First-principles data

## aqueous [Ce(C₄H₄O₄)(H₂O)₈]⁺ ion, capped square antiprismatic, doublet, ligand bound by 1 carboxyl O; ligand, in any protonation state: succinate
B3LYP-D4/C-PCM with no outer waters results
Ce–O coordination distance for the bound carboxyl group: 2.431 Å
d_min(Ce–OH2): 2.602 Å
longest Ce–water bond distance: 2.654 Å